Relaxed structures from a DFT study of a Si vacancy near the interface of HfSiO4 on Si(001)

They can include metastable forms and reference structures, such as a clean host or a free molecule. Learned potentials proposed many of the starting structures, and made any amorphous part.

A periodic cell (H4Hf19O88Si122, charge +2), relaxed in r2SCAN:
233
Lattice="10.8885 0 0 0 10.8885 0 -1.2979 0.0441 32.6726" pbc="T T T"
O 1.187 3.933 0.095
O 3.592 6.82 0.104
O 9.237 1.427 0.163
Si 4.822 5.772 0.435
Si 0.243 5.232 0.457
Si 5.618 10.235 0.455
Si 8.097 2.504 0.633
Si 7.426 8.64 0.638
Si 10.345 0.347 0.694
Si 2.542 7.931 0.725
Si 2.257 2.884 0.779
Si 9.316 4.183 1.745
Si 6.474 1.238 1.769
Si 6.44 6.867 1.812
Si 3.834 4.158 1.915
Si 3.836 9.518 1.875
Si 9.183 9.569 1.887
Si 1.011 1.416 2.077
Si 1.097 6.734 2.066
Si 5.182 2.686 3.149
Si 7.874 5.483 3.104
Si 10.545 8.169 3.223
Si 2.459 10.887 3.228
Si 7.846 0.019 3.282
Si 10.544 2.85 3.32
Si 5.114 8.137 3.306
Si 2.485 5.433 3.395
Si 6.541 4.077 4.514
Si 3.798 1.387 4.567
Si 9.177 1.427 4.637
Si 9.181 6.815 4.57
Si 1.073 9.532 4.56
Si 6.497 9.529 4.626
Si 1.065 4.104 4.694
Si 3.815 6.805 4.734
Si 5.145 0.041 5.948
Si 10.592 0.013 5.907
Si 2.447 2.711 5.973
Si 7.817 2.77 6.007
Si 5.207 5.385 5.989
Si 10.556 5.486 5.966
Si 2.388 8.197 5.984
Si 7.852 8.16 5.968
Si 1.057 1.392 7.317
Si 9.221 4.109 7.341
Si 1.037 6.839 7.321
Si 3.841 9.549 7.325
Si 9.238 9.551 7.277
Si 6.435 1.38 7.388
Si 3.79 4.039 7.37
Si 6.526 6.783 7.351
Si 7.889 0.023 8.638
Si 2.437 5.486 8.634
Si 2.282 10.741 8.555
Si -0.297 2.746 8.692
Si 7.867 5.434 8.722
Si -0.32 8.193 8.653
Si 5.16 8.16 8.697
Si 5.064 2.681 8.843
Si 9.214 1.376 10.026
Si 1.129 4.107 9.993
Si 3.776 6.814 10.044
Si 9.236 6.84 10.036
Si 6.537 9.568 10.002
Si 6.485 4.074 10.099
Si 1.047 9.505 10.085
Si 2.589 2.794 11.307
Si -0.308 0.029 11.373
Si 5.223 0.077 11.361
Si 7.874 2.721 11.423
Si -0.232 5.5 11.375
Si 5.161 5.498 11.417
Si 2.442 8.17 11.429
Si 7.896 8.205 11.436
Si 1.194 1.381 12.554
Si 9.274 4.135 12.657
Si 3.837 9.61 12.675
Si 6.499 1.396 12.829
Si 3.863 4.122 12.806
Si 1.087 6.816 12.816
Si 6.512 6.854 12.773
Si 9.252 9.57 12.791
Si -0.158 2.788 13.884
Si 2.466 0.065 14.005
Si 7.879 5.417 14.053
Si 5.196 8.289 14.128
Si 5.171 2.766 14.249
Si 2.483 5.485 14.191
Si -0.302 8.183 14.161
Si 7.866 10.874 14.188
Si 9.357 1.47 15.226
Si 1.089 4.051 15.41
Si 9.111 6.842 15.43
Si 1.168 9.574 15.381
Si 3.688 1.403 15.505
Si 3.869 6.901 15.524
Si 6.63 4.089 15.579
Si 6.548 9.526 15.675
Si -0.132 0.197 16.57
Si -0.467 5.325 16.584
Si 5.635 5.898 16.698
Si 8.404 2.972 16.782
Si 2.745 8.55 16.828
Si 4.917 10.811 16.825
Si 2.02 2.449 16.893
Si 7.344 7.56 16.891
O 9.392 4.216 17.223
O 0.896 1.281 17.303
O 3.874 9.65 17.474
H 9.963 10.35 17.581
O 0.358 6.2 17.657
O 5.371 0.83 18.11
O 8.274 2.012 18.054
H 5.226 5.547 18.081
O 2.062 8.246 18.271
O 2.369 2.975 18.371
O 7.639 7.56 18.491
Hf 0.593 7.182 19.322
O 3.157 0.652 19.61
Si 4.79 1.013 19.611
O -0.297 0.453 19.829
O 9.918 8.577 19.766
Hf 8.853 1.718 19.958
Hf 1.532 2.12 20.03
O 9.82 5.897 19.989
O 4.167 7.75 20.044
Hf 3.204 9.44 19.969
O -0.099 3.276 20.148
O 5.097 2.463 20.224
O 4.359 5.063 20.242
O 7.506 0.401 20.294
O 1.969 6.265 20.305
O 8.334 3.64 20.404
Hf 8.247 7.302 20.38
O 1.272 9.201 20.366
Si -0.225 9.848 20.516
O 5.201 10.552 20.481
Si 9.715 4.4 20.707
Si 3.542 6.391 20.717
Si 4.268 3.643 21.014
O 2.722 3.201 21.106
O 7.603 9.003 21.275
Si 6.626 10.376 21.45
O 7.055 6.236 21.655
O 1.4 0.961 21.893
O 9.339 1.669 22.093
O 3.176 9.778 22.074
O -0.625 9.92 22.075
O 9.943 4.741 22.283
O 3.646 6.613 22.294
O 9.307 7.373 22.332
O 4.922 3.899 22.505
O 5.741 9.256 22.614
Si 2.675 0.316 22.739
O 6.921 0.589 22.653
O 3.845 1.371 22.922
Si 8.032 1.684 23.12
Si 9.673 6.048 23.214
Hf 7.36 8.017 23.207
Hf -0.179 0.404 23.329
Hf 6.571 5.048 23.342
O 7.365 3.133 23.365
Hf 4.153 8.196 23.36
O 5.751 6.977 23.918
O 2.097 8.004 24.029
O 8.263 5.932 24.054
O 1.854 10.92 24.118
Hf 4.573 2.702 24.21
O 0.064 6.191 24.163
O 8.917 1.01 24.349
O 7.846 9.163 24.663
Si 1.354 6.826 24.881
O 5.682 1.33 25.022
O -0.23 10.031 24.964
O 5.632 4.396 25.171
O 2.453 5.673 25.219
O 3.973 9.228 25.19
O 3.014 3.122 25.343
Hf 1.742 9.44 25.737
Hf 8.865 10.337 25.809
Si 2.528 4.399 26.218
O 0.966 7.683 26.202
Si 5.912 1.117 26.587
Si 4.535 9.29 26.713
O 7.447 0.691 26.923
O 1.068 4.289 26.941
O -1.052 1.186 26.958
O 5.663 8.191 27.09
O 5.052 10.76 27.095
Hf 5.716 4.441 27.215
O 1.2 10.621 27.244
O 5.637 2.515 27.317
O 8.977 9.183 27.413
O 3.588 4.619 27.461
O 3.17 9.109 27.554
Si 0.21 0.784 27.829
O 7.626 4.736 27.752
O 1.139 2.022 28.403
Si 5.802 7.664 28.643
Hf 8.404 1.113 28.684
O 5.186 6.157 28.656
Hf 0.601 4.101 28.784
O 9.569 3.222 28.896
Si 8.469 8.905 28.913
Si 8.646 4.614 29.001
O 7.385 7.689 29.023
O 3.541 0.846 29.091
O -0.922 5.627 29.078
O -0.593 0.321 29.198
O 7.841 10.282 29.478
Si 2.311 1.704 29.591
O 5.25 3.818 29.563
O 4.908 8.574 29.619
Hf 3.681 5.053 29.696
O 1.62 5.727 29.651
Hf 3.343 9.774 29.662
O 7.178 2.082 29.809
O -1.088 8.523 29.831
O 2.406 3.317 29.909
O 1.604 8.776 29.938
O 7.727 4.563 30.349
Si 6.55 3.412 30.439
Hf 0.171 7.024 30.386
O 1.568 0.685 30.628
Hf 0.193 10.112 30.738
O 3.977 5.389 31.603
O 3.824 10.251 31.593
O -0.95 6.11 31.741
H 6.558 8.267 31.949
O 6.112 3.205 31.98
O 0.401 8.434 32.073
O -1.029 10.795 32.074
H 1.668 2.194 32.383

A periodic cell (H4Hf19O88Si122, net moment 2 μB), relaxed in r2SCAN:
233
Lattice="10.8885 0 0 0 10.8885 0 -1.2979 0.0441 32.6726" pbc="T T T"
O 9.254 1.435 0.138
O 1.214 3.937 0.059
O 3.597 6.822 0.069
Si 4.829 5.78 0.433
Si 5.629 10.251 0.441
Si 0.259 5.223 0.452
Si 8.113 2.505 0.631
Si 7.433 8.656 0.622
Si 10.352 0.35 0.69
Si 2.552 7.928 0.723
Si 2.291 2.892 0.75
Si 9.335 4.185 1.735
Si 6.492 1.244 1.765
Si 6.453 6.881 1.796
Si 3.844 9.536 1.847
Si 3.85 4.168 1.909
Si 9.182 9.574 1.887
Si 1.049 1.417 2.038
Si 1.108 6.721 2.061
Si 5.209 2.704 3.14
Si 7.893 5.495 3.09
Si 10.55 8.164 3.21
Si 2.472 10.89 3.225
Si 7.855 0.031 3.296
Si 10.589 2.846 3.291
Si 5.123 8.161 3.282
Si 2.51 5.437 3.406
Si 3.825 1.404 4.549
Si 6.573 4.098 4.504
Si 1.071 9.515 4.541
Si 9.242 1.428 4.613
Si 9.189 6.816 4.574
Si 6.484 9.54 4.638
Si 1.086 4.089 4.7
Si 3.824 6.855 4.716
Si 10.65 0.021 5.926
Si 5.217 5.444 5.949
Si 5.112 0.048 5.976
Si 2.468 2.681 5.993
Si 7.89 2.77 5.96
Si 10.583 5.484 5.968
Si 2.408 8.242 6.003
Si 7.859 8.178 5.971
Si 1.256 1.181 7.349
Si 6.519 1.4 7.299
Si 3.829 4.095 7.298
Si 9.282 4.078 7.341
Si 1.055 6.844 7.319
Si 9.259 9.555 7.278
Si 6.496 6.843 7.354
Si 3.607 9.752 7.37
Si 7.887 0.019 8.632
Si 2.446 5.469 8.632
Si -0.179 2.637 8.682
Si 5.174 2.748 8.669
Si 7.895 5.461 8.727
Si -0.285 8.211 8.667
Si 5.05 8.287 8.69
Si 3.839 1.403 10.015
Si 9.232 1.361 10.018
Si 1.121 4.099 10.011
Si 3.763 6.832 10.034
Si 9.26 6.854 10.039
Si 1.059 9.52 10.049
Si 6.533 9.561 10.023
Si 6.513 4.095 10.061
Si 5.177 0.042 11.371
Si 7.859 2.701 11.404
Si 2.506 2.766 11.368
Si -0.248 5.481 11.354
Si 5.142 5.479 11.393
Si 2.415 8.178 11.42
Si 7.884 8.192 11.406
Si -0.303 10.888 11.366
Si 1.108 1.379 12.62
Si 9.251 4.116 12.652
Si 3.83 9.56 12.71
Si 6.491 1.358 12.835
Si 3.833 4.124 12.815
Si 1.068 6.803 12.813
Si 6.494 6.835 12.756
Si 9.231 9.557 12.79
Si -0.226 2.756 13.92
Si 2.442 0.043 13.999
Si 7.856 5.403 14.033
Si 5.168 8.249 14.135
Si 5.156 2.75 14.229
Si 2.47 5.476 14.197
Si -0.324 8.171 14.154
Si 7.849 10.864 14.204
Si 9.319 1.45 15.285
Si 1.056 4.038 15.412
Si 9.087 6.823 15.427
Si 1.149 9.563 15.392
Si 3.67 1.384 15.498
Si 3.856 6.874 15.544
Si 6.605 4.077 15.567
Si 6.521 9.497 15.682
Si -0.13 0.195 16.598
Si -0.499 5.303 16.578
Si 5.624 5.876 16.708
Si 8.36 2.967 16.789
Si 2.733 8.529 16.818
Si 4.895 10.793 16.822
Si 2.013 2.445 16.882
Si 7.321 7.545 16.884
O 9.363 4.202 17.246
O 0.902 1.271 17.366
O 3.843 9.645 17.523
H 9.979 10.338 17.617
O 0.319 6.182 17.67
O 5.351 0.822 18.109
O 8.203 2.043 18.095
H 5.25 5.518 18.099
O 2.066 8.212 18.281
O 2.371 2.984 18.366
O 7.626 7.538 18.499
Hf 0.574 7.169 19.309
O 3.142 0.645 19.619
Si 4.775 1.002 19.605
O -0.322 0.454 19.835
O 9.904 8.566 19.771
Hf 3.186 9.418 19.887
Hf 8.83 1.725 19.953
Hf 1.508 2.099 19.976
O 9.802 5.888 20.006
O -0.125 3.263 20.144
O 4.147 7.734 20.084
O 5.082 2.449 20.231
O 7.501 0.389 20.3
O 4.325 5.048 20.25
O 1.937 6.253 20.321
O 1.262 9.218 20.341
O 8.312 3.64 20.446
Hf 8.233 7.292 20.364
Si -0.239 9.845 20.507
O 5.192 10.538 20.471
Si 9.703 4.39 20.719
Si 3.508 6.372 20.732
Si 4.232 3.621 21.007
O 2.691 3.171 21.09
O 7.588 8.99 21.272
Si 6.612 10.365 21.44
O 7.035 6.226 21.657
O 1.377 0.95 21.886
O 9.326 1.663 22.105
O 3.161 9.761 22.051
O -0.636 9.906 22.069
O 9.948 4.732 22.294
O 3.612 6.576 22.313
O 9.285 7.362 22.349
O 4.892 3.882 22.5
O 5.728 9.247 22.608
Si 2.658 0.296 22.713
O 6.905 0.572 22.652
O 3.827 1.353 22.918
Si 8.012 1.671 23.121
Si 9.651 6.036 23.222
Hf 7.337 8.006 23.197
Hf -0.191 0.397 23.313
Hf 6.542 5.043 23.326
Hf 4.121 8.195 23.325
O 7.328 3.112 23.369
O 5.727 6.967 23.902
O 2.072 7.994 24.021
O 8.24 5.9 24.056
O 1.844 10.901 24.101
Hf 4.567 2.68 24.198
O 0.035 6.184 24.184
O 8.897 0.997 24.351
O 7.833 9.142 24.664
Si 1.336 6.818 24.882
O 5.671 1.303 25.018
O -0.241 10.023 24.955
O 5.615 4.383 25.169
O 2.435 5.664 25.212
O 3.967 9.211 25.168
O 3.005 3.113 25.328
Hf 1.738 9.433 25.724
Hf 8.857 10.324 25.797
Si 2.522 4.388 26.207
O 0.958 7.679 26.202
Si 5.905 1.097 26.581
Si 4.525 9.266 26.693
O 7.442 0.682 26.92
O 1.063 4.275 26.933
O -1.058 1.177 26.952
O 5.652 8.162 27.065
O 5.058 10.728 27.086
Hf 5.707 4.421 27.21
O 1.203 10.629 27.219
O 5.617 2.493 27.306
O 3.583 4.609 27.446
O 8.978 9.173 27.405
O 3.158 9.096 27.528
O 7.624 4.714 27.733
Si 0.206 0.776 27.821
O 1.129 2.015 28.399
O 5.188 6.141 28.645
Si 5.8 7.648 28.622
Hf 8.405 1.097 28.679
Hf 0.598 4.095 28.78
O 9.567 3.207 28.887
Si 8.473 8.89 28.904
Si 8.645 4.6 28.984
O 7.385 7.676 28.998
O 3.533 0.843 29.064
O -0.924 5.612 29.057
O -0.591 0.3 29.186
O 5.248 3.805 29.55
O 7.838 10.266 29.467
Si 2.307 1.696 29.582
O 1.619 5.717 29.64
O 4.908 8.564 29.59
Hf 3.68 5.044 29.7
Hf 3.349 9.775 29.663
O 7.173 2.075 29.788
O -1.086 8.508 29.821
O 2.407 3.309 29.895
O 1.615 8.775 29.929
O 7.722 4.554 30.328
Si 6.549 3.402 30.431
Hf 0.177 7.016 30.396
O 1.57 0.675 30.616
Hf 0.194 10.101 30.743
O 3.98 5.389 31.59
O 3.851 10.265 31.562
O -0.949 6.098 31.721
H 6.563 8.292 31.928
O 6.118 3.197 31.968
O -1.048 10.782 32.049
O 0.401 8.423 32.061
H 1.714 2.236 32.34

A periodic cell (H4Hf19O88Si122), relaxed in r2SCAN:
233
Lattice="10.8885 0 0 0 10.8885 0 -1.2979 0.0441 32.6726" pbc="T T T"
O 1.24 3.949 0.112
O 3.592 6.806 0.107
O 9.256 1.436 0.183
Si 0.275 5.232 0.485
Si 4.827 5.77 0.486
Si 5.616 10.26 0.467
Si 8.108 2.511 0.65
Si 10.363 0.35 0.716
Si 2.561 7.934 0.747
Si 7.422 8.665 0.67
Si 2.324 2.936 0.841
Si 9.333 4.2 1.734
Si 6.46 1.263 1.778
Si 6.429 6.896 1.847
Si 3.842 9.54 1.886
Si 9.191 9.584 1.919
Si 1.075 1.414 2.069
Si 3.844 4.214 2.057
Si 1.118 6.746 2.092
Si 7.882 5.494 3.094
Si 5.18 2.655 3.238
Si 10.568 8.18 3.245
Si 7.84 0.058 3.285
Si 10.599 2.867 3.282
Si 5.105 8.184 3.349
Si 2.478 10.879 3.287
Si 2.515 5.561 3.524
Si 6.542 4.119 4.516
Si 9.199 1.474 4.576
Si 9.214 6.8 4.557
Si 1.068 9.54 4.623
Si 3.849 1.265 4.715
Si 1.107 4.104 4.696
Si 6.517 9.549 4.656
Si 3.779 7.04 4.908
Si 10.559 0.065 5.877
Si 7.874 2.805 5.949
Si 7.904 8.159 5.935
Si 2.46 2.684 5.985
Si 5.189 5.48 5.953
Si 10.587 5.478 5.955
Si 5.198 10.75 6.175
Si 2.365 8.486 6.312
Si 1.077 1.301 7.287
Si 6.556 1.392 7.289
Si 3.826 4.092 7.29
Si 9.257 4.108 7.32
Si 6.554 6.825 7.315
Si 1.028 6.85 7.317
Si 9.255 9.553 7.268
Si 2.418 10.553 8.371
Si 5.224 8.351 8.53
Si 7.928 0.04 8.632
Si 5.154 2.698 8.634
Si 2.455 5.489 8.604
Si -0.248 2.722 8.669
Si 7.878 5.431 8.711
Si 10.538 8.157 8.669
Si 3.785 1.189 9.81
Si 3.805 6.929 9.895
Si 9.248 1.382 10.014
Si 1.143 4.099 9.979
Si 6.481 4.064 10.028
Si 9.228 6.802 10.045
Si 1.054 9.483 9.982
Si 6.588 9.561 9.997
Si 2.516 2.662 11.241
Si -0.234 5.452 11.34
Si 5.138 5.513 11.31
Si -0.289 10.882 11.33
Si 5.178 10.901 11.312
Si 7.848 2.696 11.389
Si 2.428 8.158 11.368
Si 7.889 8.162 11.402
Si 1.124 1.359 12.585
Si 9.253 4.099 12.632
Si 3.832 4.083 12.694
Si 6.483 6.818 12.731
Si 3.837 9.541 12.668
Si 6.477 1.337 12.787
Si 1.087 6.784 12.772
Si 9.25 9.54 12.752
Si -0.219 2.734 13.888
Si 2.458 0.026 13.966
Si 7.858 5.39 14.006
Si 2.481 5.428 14.126
Si -0.305 8.152 14.12
Si 5.162 8.232 14.108
Si 5.157 2.746 14.171
Si 7.847 10.845 14.154
Si 9.319 1.423 15.245
Si 1.065 4.021 15.374
Si 9.095 6.812 15.395
Si 1.164 9.545 15.357
Si 3.679 1.378 15.461
Si 6.609 4.056 15.531
Si 3.857 6.84 15.501
Si 6.525 9.479 15.648
Si -0.489 5.289 16.543
Si -0.126 0.169 16.559
Si 5.631 5.857 16.673
Si 8.369 2.944 16.755
Si 2.741 8.507 16.788
Si 4.904 10.783 16.79
Si 2.014 2.427 16.85
Si 7.329 7.529 16.862
O 9.373 4.182 17.2
O 0.9 1.253 17.315
O 3.854 9.627 17.481
O 0.321 6.164 17.646
H 9.991 10.313 17.586
O 5.355 0.804 18.087
O 8.22 2.031 18.071
H 5.251 5.498 18.063
O 2.365 2.959 18.339
O 2.074 8.2 18.254
O 7.634 7.522 18.478
Hf 0.584 7.154 19.284
O 3.152 0.632 19.599
Si 4.785 0.99 19.585
O -0.31 0.441 19.816
O 9.914 8.552 19.753
Hf 8.841 1.714 19.934
Hf 3.196 9.406 19.872
Hf 1.52 2.091 19.965
O 9.811 5.877 19.99
O -0.113 3.253 20.132
O 4.159 7.723 20.054
O 5.092 2.436 20.214
O 4.341 5.038 20.242
O 7.511 0.381 20.285
O 1.951 6.244 20.297
Hf 8.24 7.281 20.349
O 1.273 9.204 20.321
O 8.324 3.628 20.43
Si -0.228 9.832 20.488
O 5.203 10.529 20.454
Si 9.714 4.38 20.706
Si 3.522 6.365 20.713
Si 4.249 3.61 20.999
O 2.706 3.162 21.074
O 7.597 8.98 21.257
Si 6.622 10.357 21.427
O 7.047 6.216 21.648
O 1.389 0.94 21.871
O 3.174 9.753 22.036
O 9.336 1.65 22.09
O -0.623 9.894 22.051
O 9.959 4.725 22.282
O 3.625 6.583 22.292
O 9.295 7.354 22.334
O 4.904 3.87 22.494
O 6.915 0.565 22.639
O 5.739 9.24 22.599
Si 2.669 0.287 22.7
O 3.833 1.348 22.916
Si 8.025 1.662 23.108
Si 9.664 6.029 23.209
Hf 7.349 7.998 23.186
Hf -0.181 0.383 23.3
Hf 6.554 5.032 23.325
Hf 4.134 8.189 23.323
O 7.344 3.104 23.359
O 5.738 6.96 23.894
O 8.253 5.894 24.045
O 2.089 7.986 24.018
O 1.852 10.886 24.085
Hf 4.571 2.674 24.201
O 0.048 6.18 24.171
O 8.908 0.987 24.34
O 7.85 9.132 24.654
Si 1.345 6.814 24.878
O -0.232 10.016 24.947
O 5.67 1.295 25.024
O 5.628 4.374 25.17
O 2.442 5.659 25.218
O 3.978 9.207 25.173
O 3.015 3.112 25.337
Hf 1.749 9.431 25.718
Hf 8.867 10.317 25.794
Si 2.532 4.388 26.219
O 0.962 7.679 26.194
Si 5.911 1.09 26.588
Si 4.531 9.26 26.702
O 7.451 0.676 26.919
O 1.074 4.274 26.946
O -1.046 1.175 26.953
O 5.657 8.154 27.074
O 5.063 10.723 27.101
Hf 5.71 4.416 27.22
O 1.233 10.661 27.187
O 5.623 2.487 27.312
O 8.994 9.169 27.404
O 3.593 4.61 27.457
O 3.164 9.088 27.537
O 7.629 4.711 27.747
Si 0.225 0.78 27.817
O 1.133 2.018 28.424
Si 5.815 7.641 28.631
Hf 8.423 1.091 28.677
O 5.197 6.136 28.668
Hf 0.609 4.102 28.795
O 9.579 3.207 28.893
Si 8.491 8.886 28.907
Si 8.653 4.596 28.996
O 7.402 7.671 28.997
O 3.51 0.835 29.105
O -0.917 5.61 29.078
O -0.568 0.28 29.176
O 7.854 10.262 29.465
Si 2.293 1.702 29.626
O 5.255 3.8 29.563
O 4.931 8.562 29.603
Hf 3.69 5.041 29.738
O 1.632 5.728 29.655
Hf 3.369 9.763 29.678
O 7.186 2.068 29.782
O -1.075 8.505 29.832
O 2.411 3.319 29.915
O 1.624 8.801 29.937
O 7.732 4.544 30.341
Si 6.56 3.389 30.437
Hf 0.187 7.023 30.419
O 1.536 0.731 30.686
Hf 0.202 10.118 30.766
O 3.967 5.359 31.64
O 3.837 10.249 31.586
O -0.925 6.1 31.75
O 6.125 3.177 31.97
H 6.537 8.273 31.98
O 0.424 8.431 32.074
O -1.066 10.779 32.059
H 1.836 2.331 32.458

A periodic cell (H4Hf19O88Si122, charge -1, net moment 1 μB), relaxed in r2SCAN:
233
Lattice="10.8885 0 0 0 10.8885 0 -1.2979 0.0441 32.6726" pbc="T T T"
O 1.2 3.972 0.094
O 3.556 6.854 0.068
O 9.228 1.467 0.165
Si 0.242 5.256 0.488
Si 4.79 5.821 0.477
Si 5.59 10.282 0.48
Si 10.314 0.372 0.725
Si 8.078 2.53 0.653
Si 7.395 8.696 0.683
Si 2.288 2.958 0.821
Si 2.529 7.966 0.753
Si 9.297 4.227 1.736
Si 6.441 1.284 1.789
Si 6.395 6.935 1.86
Si 3.812 9.568 1.894
Si 3.813 4.256 2.007
Si 9.128 9.624 1.964
Si 1.04 1.434 2.051
Si 1.081 6.775 2.09
Si 7.857 5.532 3.103
Si 5.165 2.734 3.182
Si 2.448 0.032 3.281
Si 10.562 2.879 3.275
Si 10.535 8.214 3.255
Si 7.75 0.063 3.362
Si 5.072 8.217 3.372
Si 2.49 5.574 3.499
Si 6.536 4.139 4.517
Si 3.818 1.409 4.621
Si 9.183 1.474 4.588
Si 9.154 6.859 4.58
Si 1.07 9.539 4.622
Si 1.053 4.151 4.675
Si 6.35 9.619 4.785
Si 3.758 7.02 4.892
Si 10.573 0.068 5.879
Si 2.425 2.751 5.947
Si 7.865 2.81 5.955
Si 5.185 5.485 5.959
Si 10.546 5.508 5.956
Si 7.824 8.21 5.978
Si 4.926 0.055 6.228
Si 2.387 8.454 6.286
Si 1.182 1.251 7.254
Si 6.522 1.41 7.276
Si 3.829 4.09 7.292
Si 9.294 4.069 7.324
Si 1.038 6.839 7.301
Si 9.263 9.556 7.272
Si 6.562 6.782 7.359
Si 2.777 10.517 8.093
Si 7.894 0.019 8.61
Si -0.191 2.649 8.645
Si 2.446 5.46 8.61
Si 5.192 2.737 8.658
Si 7.94 5.411 8.717
Si 5.214 8.123 8.74
Si -0.29 8.183 8.661
Si 3.836 1.202 9.796
Si 1.246 9.513 9.834
Si 9.276 1.324 9.989
Si 1.157 4.054 9.981
Si 3.802 6.77 10.026
Si 9.286 6.813 10.036
Si 6.594 9.521 10.014
Si 6.545 4.057 10.051
Si 2.562 2.64 11.242
Si -0.185 10.828 11.245
Si -0.203 5.436 11.335
Si 5.207 10.896 11.31
Si 7.902 2.656 11.383
Si 5.181 5.425 11.39
Si 2.448 8.147 11.361
Si 7.933 8.152 11.405
Si 1.154 1.331 12.56
Si 9.288 4.078 12.629
Si 3.869 4.017 12.743
Si 6.526 6.801 12.742
Si 3.869 9.522 12.66
Si 9.333 9.518 12.722
Si 6.526 1.303 12.79
Si 1.122 6.767 12.771
Si -0.18 2.707 13.874
Si 7.896 5.368 14.011
Si 2.486 10.892 13.954
Si 2.52 5.407 14.129
Si -0.265 8.128 14.126
Si 5.197 8.219 14.107
Si 7.915 10.815 14.138
Si 5.2 2.69 14.198
Si 9.364 1.404 15.247
Si 1.098 3.996 15.367
Si 9.133 6.79 15.404
Si 1.204 9.528 15.363
Si 3.705 1.335 15.472
Si 6.643 4.032 15.534
Si 3.893 6.82 15.502
Si 6.569 9.463 15.642
Si -0.454 5.259 16.545
Si -0.083 0.154 16.568
Si 8.401 2.925 16.748
Si 5.666 5.836 16.674
Si 2.048 2.41 16.85
Si 2.778 8.482 16.789
Si 4.937 10.753 16.798
Si 7.359 7.511 16.857
O 9.41 4.154 17.211
O 0.935 1.239 17.35
O 3.894 9.593 17.512
H 10.033 10.294 17.591
O 0.357 6.125 17.661
O 5.377 0.79 18.092
O 8.238 2.012 18.068
H 5.288 5.486 18.067
O 2.394 2.957 18.34
O 2.101 8.178 18.259
O 7.65 7.51 18.482
Hf 0.597 7.141 19.279
O 3.163 0.621 19.595
Si 4.795 0.98 19.583
O -0.306 0.433 19.815
O 9.927 8.539 19.755
Hf 3.21 9.392 19.848
Hf 8.847 1.706 19.927
Hf 1.524 2.073 19.938
O 9.819 5.868 19.992
O -0.105 3.243 20.129
O 4.167 7.712 20.086
O 5.098 2.426 20.217
O 7.517 0.374 20.287
O 4.337 5.029 20.254
O 1.95 6.24 20.319
Hf 8.248 7.273 20.347
O 1.286 9.207 20.309
O 8.332 3.619 20.427
Si -0.216 9.824 20.484
O 5.21 10.519 20.457
Si 9.722 4.37 20.702
Si 3.521 6.355 20.734
Si 4.244 3.594 20.998
O 2.704 3.141 21.066
O 7.601 8.973 21.258
Si 6.628 10.351 21.427
O 7.047 6.209 21.65
O 1.387 0.93 21.866
O 3.178 9.747 22.038
O -0.614 9.883 22.047
O 9.341 1.643 22.089
O 9.962 4.715 22.28
O 3.623 6.566 22.315
O 9.295 7.345 22.337
O 4.898 3.859 22.496
O 6.916 0.564 22.638
O 5.744 9.237 22.601
Si 2.665 0.279 22.696
O 3.825 1.345 22.921
Si 8.027 1.662 23.104
Si 9.662 6.018 23.209
Hf 7.349 7.992 23.184
Hf -0.183 0.377 23.294
Hf 6.55 5.027 23.323
Hf 4.13 8.192 23.32
O 7.353 3.108 23.351
O 5.74 6.959 23.895
O 8.253 5.881 24.046
O 2.083 7.989 24.02
O 1.846 10.883 24.083
Hf 4.548 2.679 24.205
O 0.046 6.173 24.169
O 8.905 0.987 24.338
O 7.852 9.13 24.651
Si 1.338 6.817 24.878
O -0.24 10.017 24.947
O 5.66 1.306 25.02
O 5.614 4.372 25.168
O 2.433 5.664 25.221
O 3.975 9.212 25.166
O 2.989 3.114 25.338
Hf 1.74 9.435 25.723
Hf 8.86 10.32 25.793
Si 2.514 4.392 26.222
O 0.948 7.683 26.191
Si 5.898 1.097 26.583
Si 4.513 9.272 26.7
O 7.435 0.677 26.913
O 1.055 4.287 26.949
O -1.065 1.184 26.953
O 5.644 8.173 27.075
O 5.037 10.74 27.096
Hf 5.692 4.423 27.225
O 1.21 10.672 27.184
O 5.613 2.493 27.311
O 8.978 9.171 27.403
O 3.578 4.614 27.454
O 3.141 9.099 27.523
O 7.61 4.724 27.748
Si 0.205 0.79 27.82
O 1.109 2.031 28.426
Si 5.794 7.655 28.632
Hf 8.401 1.103 28.676
O 5.174 6.152 28.66
Hf 0.587 4.118 28.799
O 9.557 3.216 28.892
Si 8.473 8.894 28.907
Si 8.633 4.608 28.999
O 7.381 7.681 28.998
O 3.48 0.849 29.111
O -0.937 5.62 29.078
O -0.593 0.291 29.177
O 7.83 10.272 29.455
Si 2.266 1.717 29.634
O 5.236 3.817 29.554
O 4.906 8.577 29.597
Hf 3.669 5.06 29.741
O 1.612 5.744 29.651
Hf 3.346 9.781 29.699
O 7.161 2.081 29.776
O -1.096 8.518 29.834
O 2.388 3.335 29.917
O 1.599 8.823 29.944
O 7.709 4.553 30.34
Si 6.535 3.4 30.439
Hf 0.174 7.045 30.436
O 1.504 0.749 30.692
Hf 0.165 10.139 30.785
O 3.951 5.41 31.628
O 3.812 10.268 31.59
O -0.952 6.125 31.745
O 6.088 3.189 31.965
H 6.524 8.31 31.994
O 0.385 8.463 32.077
O -1.128 10.778 32.06
H 1.784 2.351 32.426
